DFT results

With ωB97M-V//r2SCAN+rVV10, we obtain for the reaction O-H* + O-SiCl3* → (O)2SiCl2* + HCl (later ligand exchange; following O-H* + SiCl4 → O-SiCl3* + HCl; the grafted Si is bonded to one O of the surface) on amorphous SiO2 with 4.1 OH per nm² (1.45 nm² cell) (remark: r2SCAN+rVV10 missed its lab check on barriers; one patch of a glass that a learned potential made) an activation barrier of 1.26 eV and a reverse barrier (from the adsorbed products) of 1.16 eV.